compound & space group & method & remark & result \\
\hline
La2O2Te & I4/mmm & HSE06 & - & calculated least direct gap 3.06 eV \\
ScInO3 & P6_3cm, no. 185 & HSE06 & - & calculated least direct gap 3.71 eV; density 5.49 g/cm³; energy above competing phases 122 meV/atom \\
Bi2Al4O9 & Pbam & HSE06 & - & calculated least direct gap 4.10 eV \\
double perovskite Ba2TmNbO6 & - & HSE06 & 4f levels left out & calculated least direct gap 4.50 eV \\
Ga3O3N & R-3m, no. 166 & r2SCAN & - & calculated least direct gap 2.46 eV \\
NdTa3O9 & P2_1/m, no. 11 & HSE06 & 4f levels left out & calculated least direct gap 4.26 eV \\
Mg2GeS4 & Pnma & HSE06 & - & calculated least direct gap 3.60 eV; calculated band gap with spin-orbit coupling 3.47 eV \\
CaTi5O11 & Pnma & HSE06 & - & calculated least direct gap 4.59 eV; density 3.77 g/cm³; energy above competing phases -1 meV/atom \\